First-principles data

[DFT (r2SCAN)] orthorhombic Ti₂NbAl₃ (Cmmm): permittivity at 633 nm (ε1) = 0.28, permittivity at 633 nm (ε2) = 17